Within DFT-PBE, the (010) surface of In3Al2As4Sb (space group Cm) (4.3 Å film) is found to have an E_vac − E_CBM of 3.67 eV.
Within DFT-PBEsol, the (100) cristobalite-type GeO2 surface (space group P41212) (5.0 Å film) is found to have an E_vac − E_CBM of 4.85 eV.
The (100) surface of ZrTiO4 (space group C2/m) (10.1 Å film) was studied in hybrid DFT (HSE06), where its E_vac − E_CBM equals 3.48 eV.
A nanosheet of In6Se5S (space group Cm) (1 layer) was studied in PBE+D3(BJ) (remark: doubtful), where its E_vac − E_CBM equals 4.41 eV.
Within DFT-PBE, the (110) facet of calcium vanadium oxide CaV2O6 (space group C2/m) (13.7 Å film) is found to have an E_vac − E_CBM of 4.78 eV.
the (010) Ge2Sb2Te5 surface (space group Cm) (6.0 Å film) was studied in DFT-PBEsol, where its E_vac − E_CBM equals 3.87 eV.
the (11-20) wurtzite AlSb surface (13.1 Å film) was studied in HSE06@PBE, where its E_vac − E_CBM equals 3.62 eV. Measurements on AlSb (zincblende, F-43m) find an electron affinity of 3.65 eV.
A nanosheet of GeBi2Te4 (space group R-3m) (2 layers) was studied in HSE03, where its E_vac − E_CBM equals 4.24 eV.
Within DFT-PBEsol, a (010)-oriented film of hafnium zirconium oxide HfZrO4 (about 10 Å thick (on the ordered crystal's own axes)) is found to have an E_vac − E_CBM of 3.71 eV.
The (001) facet of beryllium oxide BeO (space group P42/mnm) (8.1 Å film) was studied in WC, where its E_vac − E_CBM equals 0.77 eV. As measured, BeO (P63mc) has an electron affinity of 1.5 eV.
Within PBE+D3(BJ), a nanosheet of hafnium titanium sulfide HfTiS4 (space group C2/c) (2 layers) is found to have an E_vac − E_CBM of 5.62 eV.
the (11-20) Si3CGe2 surface (space group P3m1) (3.6 Å film) was studied in DFT-PBE, where its E_vac − E_CBM equals 4.25 eV.
the (10-10) wurtzite MgO surface (space group P63mc) (14.3 Å film) was studied in hybrid DFT (HSE06), where its E_vac − E_CBM equals 2.16 eV. Experimentally, MgO (Fm-3m) has an electron affinity of 1 eV.
The (0001) surface of Sc2O3 (space group R-3c) (7.1 Å film) was studied in revPBE, where its E_vac − E_CBM equals 3.31 eV.
The (11-20) facet of scandium indium aluminum nitride ScInAlN3 (space group P3m1) (6.2 Å film) was studied in DFT-PBEsol, where its E_vac − E_CBM equals 4.17 eV.
Within DFT (LDA), the (100) Sn3Se2Te surface (space group Immm) (8.7 Å film) is found to have an E_vac − E_CBM of 4.21 eV.
A sheet of WMoO6 (space group Pm) (2 layers) was studied in optB88-vdW (remark: doubtful), where its E_vac − E_CBM equals 8.27 eV.
the (010) Al2PSb surface (space group Cm) (4.1 Å film) was studied in DFT (LDA), where its E_vac − E_CBM equals 3.76 eV.
The (11-20) surface of Hg2Zn3S5 (space group R3m) (7.8 Å film) was studied in DFT-PBEsol, where its E_vac − E_CBM equals 4.42 eV.
Within AM05, a (10-10) film of ZnTe (about 7 Å thick) is found to have an E_vac − E_CBM of 3.33 eV.
The (0001) surface of SiGe (space group P-6m2) (6.5 Å film, hydrogen-capped) was studied in DFT (r2SCAN), where its E_vac − E_CBM equals 3.44 eV.
Within DFT (r2SCAN), the (11-20) Al5N2P2As surface (space group R3m) (5.4 Å film) is found to have an E_vac − E_CBM of 4.52 eV.
Within HSE06@PBE, the (010) facet of indium gallium sulfide InGaS3 (space group Cm) (7.7 Å film) is found to have an E_vac − E_CBM of 4.13 eV.
the (110) chalcopyrite BeSnP2 surface (9.5 Å film) was studied in BLYP, where its E_vac − E_CBM equals 4.46 eV.